{"compound": "BiAlO₃ (001) surface", "space_group": "Pcca", "system": "9.8 Å film", "method": "HISS+SOC", "remark": "doubtful: it includes the strain energy of another functional's geometry", "specific surface energy [J m-2]": 1.82}
{"compound": "In₂GaP₂Sb (010) surface", "space_group": "Imm2", "system": "18.8 Å film", "method": "PET-OMat-S (machine-learned potential)", "specific surface energy [J m-2]": 0.58}
{"compound": "MgAg₂GeTe₄ (100) surface", "space_group": "I4̄2m", "system": "9.5 Å film", "method": "WC", "remark": "doubtful: it includes the strain energy of another functional's geometry", "specific surface energy [J m-2]": 0.61}
{"compound": "VW₂ (001) surface", "space_group": "I4/mmm", "system": "18.5 Å film", "method": "DFT (r2SCAN)", "specific surface energy [J m-2]": 4.53}
{"compound": "LaPtAuAl2", "space_group": "P4/nmm", "system": "(100) surface, 6.6 Å film", "method": "GAM", "remark": "doubtful: it includes the strain energy of another functional's geometry", "specific surface energy [J m-2]": 1.15}
{"compound": "Y5RuIr4", "space_group": "P4/mmm", "system": "(110) surface, 7.2 Å film", "method": "hybrid DFT (HSE06)", "remark": "doubtful: it includes the strain energy of another functional's geometry", "specific surface energy [J m-2]": 1.63}
{"compound": "HfNb₂Mo₈ (110) surface", "space_group": "C2/m", "system": "9.3 Å film", "method": "vdW-DF3-opt1", "remark": "doubtful: it includes the strain energy of another functional's geometry", "specific surface energy [J m-2]": 3.34}
{"compound": "CeNi2Ge2", "space_group": "I4/mmm", "system": "(100) surface, 4.1 Å film", "method": "PBEsol+SOC", "specific surface energy [J m-2]": 1.53}